Computed values

At the HSE06 ΔSCF on r2SCAN geometries level, an O atom (neighbours Ga at 1.83 Å (which has 4 O), Zn at 1.92 Å (4 O), Zn at 1.92 Å (4 O); 3.45 Å from the defect) at an O vacancy (charge +2; the missing O was bonded to 4 Zn; nearest metals Zn at 2.2 Å, Zn at 2.5 Å, Zn at 2.6 Å, Ga at 3.3 Å and Ga at 3.6 Å) in non-crystalline In–Ga–Zn oxide with [In]:[Ga]:[Zn] = 1:1:2 (remark: not checked against measurements; a learned potential made the glass; without the cell's charged background, about 0.2 eV higher per unit of positive charge) shows a core-level O 1s binding-energy shift (relative to its element's mean in the defect-free film) of 0.03 eV. At the PBE0-D3(BJ)/SMD//B3LYP-D4 level, the aqueous cleavage of the Sn-O bond of Sn(CH3)(OH)2-OSn(OH)2CH3 (a cluster model of a tin-oxo resist) by H2O2 (keeping its O-O bond) (3 further explicit waters, etchant at 1 mol/L, a path on which the metal first binds the new group) (remark: this method missed its lab check; includes the metal's uptake of water; the metal may hold too few waters; forms with a further bridge, which can be much lower, were left out) shows a Gibbs energy of the reactant complex relative to the separated reactants (25 °C) of -9.9 kJ/mol, a Gibbs energy of the first transition state relative to the separated reactants (Sn-O forms, 25 °C) of 10.6 kJ/mol, a Gibbs energy of the first intermediate relative to the separated reactants (with the bond whole and a new group other than water on the metal, 25 °C) of 3.2 kJ/mol, a Gibbs energy of the second transition state relative to the separated reactants (H transfer, 25 °C) of 1.5 kJ/mol, a Gibbs energy of the second intermediate relative to the separated reactants (with the bond whole and a new group other than water on the metal, 25 °C) of -0.3 kJ/mol and a Gibbs energy of the third transition state relative to the separated reactants (Sn-O breaks, 25 °C) of 9.1 kJ/mol. According to r²SCAN, a complex of Ge replacing Y and Hf replacing Y in cubic Y₂O₃ (charge -2, on the Y site with 6 O at 2.28 Å and the Y site with 6 O at 2.25 to 2.33 Å) (remark: such values missed their lab check) has an initial-state O 1s binding-energy shift from the perfect crystal (one atom 1.5 Å from the defect's centre) of -0.86 eV, an initial-state O 1s binding-energy shift from the perfect crystal (one atom 1.9 Å from the defect's centre) of -0.63 eV, an initial-state O 1s binding-energy shift from the perfect crystal (mean over 3 atoms 2.9 Å from the defect's centre) of -0.19 eV, an initial-state O 1s binding-energy shift from the perfect crystal (one atom 3.4 Å from the defect's centre) of -1.03 eV, an initial-state O 1s binding-energy shift from the perfect crystal (one atom 3.7 Å from the defect's centre) of -0.34 eV and an initial-state O 1s binding-energy shift from the perfect crystal (one atom 3.8 Å from the defect's centre) of -0.28 eV. At the HSE06 on r2SCAN geometries level, an O atom (bonded to 4 Zn; 3.01 Å from the defect) at an O vacancy with one H 3.9 Å away (charge -1; as H on metal; the missing O was bonded to 4 Zn; the metals nearest to the vacant site are Zn at 1.6 Å, Zn at 1.8 Å, Zn at 1.9 Å, Zn at 2.1 Å and Zn at 2.9 Å) in amorphous GaZnO_x (Ga/Zn = 1/2) (remark: such values missed their lab check; a learned potential made the glass; it may ionize in a larger cell; metals trap two of the electrons, and in HSE06 such forms are almost never as stable as charge +1) shows a quadrupole coupling C_Q of ¹⁷O of -2.57 MHz. At the r2SCAN ΔSCF on r2SCAN+rVV10 geometries level, a Cl atom (in Cl3Hf; bonded to Hf, and to Ga of the surface; one of 2 alike) of reacted HfCl4 (split into Cl3Hf (on Ga and O) and Cl (on Ga)) on β-Ga₂O₃ (010) surface without adsorbates (coverage 0.73 per nm²) (remark: its lab check passed, but had no case like this; the surface is metastable, as it has a lower form; other products may be lower) shows a core-level Cl 2p3/2 binding energy (from the vacuum level of the adsorbate-free surface, calibrated to one measured line) of 204.71 eV. According to DD-RSH-CAM, the Mo interstitial in ordered AlSb₀.₁₂₅As₀.₈₇₅ (No. 216) (an ordered alloy) (remark: a lower state may be missing; less sure for a partly filled d or f shell; this method missed its lab check) has a transition level above valence band (+2/+1) of 0.34 eV, a transition level below conduction band (+2/+1) of 1.44 eV, a transition level above valence band (+1/0) of 1.02 eV and a transition level below conduction band (+1/0) of 0.76 eV. At the CCSD(T)//ωB97X-D3(BJ) level, the gas-phase dissociative electron attachment e⁻ + MoEtCl4 → MoCl4⁻ + C2H5 (remark: not checked against measurements; some of this molecule's thresholds have a large triples correction) shows a thermochemical threshold energy at 0 K of -1.76 eV. At the r²SCAN level, substitutional Sn on an Ga site with added H near the amorphous HfO₂/amorphous InGaZnO₄ interface (1.2 Å into the amorphous InGaZnO4 from interface 1) (remark: one site in one model; includes a wider rearrangement of the stack; an unsure charge correction; not checked against measurements) shows a passivation reaction energy (negative if exothermic) exchanging atoms with H2 molecules (Fermi level at mid-gap of amorphous InGaZnO4) of -1.62 eV. According to r2SCAN+rVV10, ferroelectric t-KNbO₃(001) (P4mm) between (001)-oriented platinum plates with no voltage across them (16 cation planes thick, ending in NbO2 below and KO above, fcc Pt strained to fit the film, abrupt single-domain model, polarized toward the top interface, at the interface that the polarization points away from) (remark: not checked against measurements) has an areal density of contacts from the film's O to the electrode's Pt of 12.7 per nm², a shortest length of contacts from the film's O to the electrode's Pt of 2.18 Å, a mean length of contacts from the film's O to the electrode's Pt of 2.18 Å, an areal density of contacts from the film's Nb to the electrode's Pt of 25.4 per nm², a shortest length of contacts from the film's Nb to the electrode's Pt of 2.97 Å and a mean length of contacts from the film's Nb to the electrode's Pt of 2.97 Å. According to r²SCAN, an O atom (bonded to 2 Ga and 1 Zn; 3.35 Å from the defect) at an O vacancy holding one H (charge +1; as H on metal; the missing O was bonded to 2 In and 1 Ga; nearest metals In at 1.9 Å, In at 2.1 Å, Ga at 2.8 Å, Zn at 3.3 Å and Ga at 3.4 Å) in non-crystalline In–Ga–Zn oxide with [In]:[Ga]:[Zn] = 1:3:2 (remark: such values missed their lab check; a learned potential made the glass) has a quadrupole coupling C_Q of ¹⁷O of 5.19 MHz and a field-gradient asymmetry η of 0.38. According to r²SCAN, La replacing Ga in luzonite Ga₀.₇₅Al₀.₂₅As (an ordered alloy) has a Bader charge of the La atom (defect charge 0) of 1.65 e. At the ωB97X-D3(BJ) level, the Nb(CH₃O)₄(HCHO) + NH₃ abstraction channel of the gas-phase Nb(CH₃O)₅ + NH₂ reaction shows a Hirshfeld charge on the Nb in the first product of 1.00 e, a N-H distance (new bond in the second product) of 1.01 Å, a N-H Mayer bond order (new bond in the second product) of 1.00 and a Hirshfeld charge on the N in the second product of -0.33 e. At the BEEF-vdW on rev-vdW-DF2 geometries level, an ordered monolayer of the carboxylic acid C11H5F17O2 (R-COOH → RCOO* + ½ H2, R = 1H,1H,2H,2H-perfluorodecyl) on bare Rh(111) surface (3.22 molecules per nm², 2 per cell) (remark: not checked against measurements) shows a reaction energy per molecule (from the uncoated surface and the gas, negative if favourable) of -1.39 eV and a work function of the uncoated surface of 5.36 eV. According to HSE06, a complex of B replacing Si and Mg replacing Si in 4H-SiC (on the quasi-cubic site of Si and the quasi-cubic site of Si, net spin 2 μB at charge -1 and 1 μB at charge -2) (remark: the spin is unsure; such values missed their lab check) has a relaxation energy (charge -1, from the geometry of charge -2) of 0.31 eV, a Huang Rhys factor (charge -1, from the geometry of charge -2) of 4.5, an effective phonon energy (charge -1, along the -1/-2 configuration coordinate) of 59 meV, a relaxation energy (charge -2, from the geometry of charge -1) of 0.37 eV, a Huang Rhys factor (charge -2, from the geometry of charge -1) of 4.9 and an effective phonon energy (charge -2, along the -1/-2 configuration coordinate) of 66 meV. At the RPBE on r2SCAN geometries level, dissolved Cd in ZrSi2 (Cmcm) (rich limits set by the pure elements or spontaneous vacancies, ignoring other compounds) (remark: not checked against measurements) shows an equilibrium activation energy of diffusion as an interstitial, from its most stable site (Zr-rich) of 4.82 eV and an equilibrium activation energy of diffusion as an interstitial, from its most stable site (Si-rich) of 3.99 eV. According to harmonic transition-state theory on rev-vdW-DF2, iodine transfer from adsorbed SiI₃OCH₃ to the Si-terminated HfSi(210) surface (b < c < a setting) to form adsorbed SiI₂OCH₃ (remark: this method missed its lab check on barriers; an adsorbate has partly split; it probably has a faster way to split) has a log10 of the forward rate constant in s⁻¹ (200 °C) of 11.7, a log10 of the forward rate constant in s⁻¹ (300 °C) of 11.8 and a log10 of the forward rate constant in s⁻¹ (400 °C) of 11.9. At the LAK on r2SCAN geometries level, an O atom (bonded to 3 Ga at 1.85 to 2.06 Å) (the higher in coupling of 2 such) in amorphous GaZnO_x (Ga/Zn = 5/1) (defect-free, quenched sample 6) (remark: such values missed their lab check; a learned potential made the glass) shows a quadrupole coupling C_Q of ¹⁷O of 5.62 MHz. At the PBEsol (partly with r2SCAN force constants) + T-matrix and Boltzmann transport level, Ca at a substitutional site in diamond (C) (neutral) (remark: the same calculation in r2SCAN missed its lab check; rough, as its electronic state depends on the k-points; the force constants are rough; sensitive to a small gap between the defect's levels) shows a threshold defect concentration (lowering the lattice thermal conductivity at 300 K by 10%) of 1.2e+18 cm⁻³ and a threshold defect concentration (lowering the lattice thermal conductivity at 300 K by 50%) of 1.6e+19 cm⁻³. According to r2SCAN+rVV10, Hf on Al's site in Al2SbAs (P-4m2) (an ordered alloy) has a Bader charge of the Hf atom (defect charge +1) of 1.73 e. According to r2SCAN+rVV10//rev-vdW-DF2, HCOOH* dissociation into HCO* and OH* on Mo(321) with 3.0 preadsorbed (CH₃)₃CN per nm² (1.67 nm² cell) (remark: the same calculation in rev-vdW-DF2 missed its lab check on clean surfaces' barriers; the layer has a lower arrangement that the search missed; counts from the reactant's rearranged layer; the top may be too high, as its layer is in a higher form than the reactant's; the search may have missed a lower arrangement of the layer) has a reverse activation barrier from the separately adsorbed products of 2.40 eV. At the HISS + one-dimensional multiphonon theory with HSE06 coupling level, a complex of P replacing Si and a Ge-site vacancy in zinc blende Si₀.₅Ge₀.₅ (No. 216) (an ordered alloy, net spin 1 μB at charge 0 and 0 μB at charge -1) (remark: the same atoms are lower as another defect; such values missed their lab check badly, and real capture can be far faster) shows a direct multiphonon capture cross-section at 300 K (electron capture at charge 0) of 2.7e-20 cm². At the rev-vdW-DF2 level, the ALD surface step H₂* + F* → HF* + H* on Ir(211) with 14.6 nm⁻² of preadsorbed F (1.09 nm² cell) (remark: not checked against measurements; the layer rearranges into a higher form than its reference, and a lower one may exist; an adsorbed state may be short-lived; the layer rearranges into a lower form than its reference; the layer has a lower arrangement that the search missed) shows a reaction energy (each species adsorbed separately) of -1.57 eV. At the HSE06 on r2SCAN+rVV10 geometries level, bilayer CaCl₂ with CdI₂-type layers in parallel AbC AbC registry (sites lettered from the bottom, anions in capitals) (remark: not checked against measurements) shows a theoretical band gap of 7.09 eV. According to HSE06, Pd replacing Pb in TiZrPb₂O₆ (No. 160) (on the 3a site with 9 O neighbours at a mean 2.77 Å) has a distance from the Pd atom to its nearest neighbour, O (charge -1) of 2.20 Å, a displacement of the Pd atom from the lattice site (charge -1) of 1.42 Å, a distance from the Pd atom to its nearest neighbour, O (charge -2) of 2.09 Å and a displacement of the Pd atom from the lattice site (charge -2) of 1.42 Å. According to PBEsol on r2SCAN+rVV10 geometries, a shorted capacitor of polar (Pca21) HfO2 (001) between Mo(110) electrodes (8 cation planes thick, bcc Mo strained to fit the film, abrupt single-domain model, polarization counted from cubic fluorite, with 1 O removed for each outermost cation at its top interface, polarized toward the top interface) (remark: not checked against measurements) has a shift of the top interface's electron barrier from the stoichiometric interface's of -1.55 eV. At the r²SCAN level, Se substituted for the threefold-coordinated N of a dangling bond backed by three Ga, near the interface of SiO₂ with the polar faces of GaN (1.0 Å into the GaN from interface 2, the N face, (000-1), of GaN against SiO2) (remark: one site in one model; one charge is only metastable; the same calculation in HSE06 missed its lab check) shows a transition level above valence band of GaN (+1/0) of -0.18 eV. At the G0W0@ωB97X-D3(BJ)//ωB97X-D3(BJ) level, gaseous ScCl3(NHMe2) (name: trichloro(dimethylamine)scandium) (remark: not checked against measurements) shows a binding energy of occupied level 13 (counted from the highest, with levels of like energy grouped) of 23.7 eV, a binding energy of occupied level 14 (counted from the highest, with levels of like energy grouped) of 24.4 eV, a binding energy of occupied level 15 (counted from the highest, with levels of like energy grouped) of 30.2 eV and a binding energy of occupied level 16 (counted from the highest, with levels of like energy grouped) of 39.6 eV. According to r2SCAN+rVV10, a shorted capacitor of wurtzite Zn0.67Mg0.33O (0001) between V-ended VN(111) electrodes (8 cation planes thick, ordered alloy with zigzag chains of the rarer cation, rock-salt VN strained to fit the film, single domain, planes counted from the interface that the polarization points away from) (remark: not checked against measurements; an electrode reconstructed; an interface reacted) has a density of states at the Fermi level in cation plane 1 of 0.10 per eV per cation, a density of states at the Fermi level in cation plane 2 of 0.018 per eV per cation, a density of states at the Fermi level in cation plane 3 of 0.0029 per eV per cation, a density of states at the Fermi level in cation plane 4 of 0.00053 per eV per cation, a density of states at the Fermi level in cation plane 5 of 0.00031 per eV per cation and a density of states at the Fermi level in cation plane 6 of 0.0035 per eV per cation. At the RPBE ΔSCF on r2SCAN+rVV10 geometries level, an I atom (bonded to 3 Pt of the surface; one of 2 alike) of reacted SiH2I2 (split into SiH (on Pt), H (on Pt) and 2 × I (on Pt)) on clean Pt(111) surface (coverage 0.94 per nm²) (remark: not checked against measurements; other products may be lower) shows a core-level I 3d5/2 binding-energy shift (relative to I bonded to Si in gaseous SiH2I2, after adding the adsorbate-free surface's work function) of -1.43 eV. At the r2SCAN+rVV10 level, a bilayer of GaSe-type Ga2SSe (S-Ga-Ga-Se from the bottom) on H-MoTe2 sliding from AbA BccB to AbA CaaC stacking (sites lettered from the bottom, anions in capitals, strained to a common lattice) (remark: not checked against measurements; the shear stress is rough) shows a peak interlayer shear stress (out of AbA BccB stacking) of 394 MPa. According to r2SCAN+rVV10, t-phase Hf₀.₅Zr₀.₅O₂ (space group P42/nmc) with 9.38 cation% Sc and 9.38 cation% V (stress-free, one quasi-random Hf13Zr13Sc3V3O64 cell) has a mean Bader charge of Sc of 2.14 e, a mean Bader charge of Hf of 2.74 e, a mean Bader charge of Zr of 2.69 e, a mean Bader charge of V of 2.33 e and a mean Bader charge of O of -1.31 e. According to LAK on r2SCAN geometries, an O atom (bonded to 2 In and 2 Zn; 3.31 Å from the defect) at an O vacancy holding one H (charge +1; as H on metal; the missing O was bonded to 2 In and 2 Zn; nearest metals Zn at 2.0 Å, In at 2.1 Å, In at 2.4 Å, Zn at 2.5 Å and Zn at 3.5 Å) in non-crystalline In–Ga–Zn oxide with [In]:[Ga]:[Zn] = 2:1:3 (remark: such values missed their lab check; a learned potential made the glass) has a quadrupole coupling C_Q of ¹⁷O of 3.09 MHz.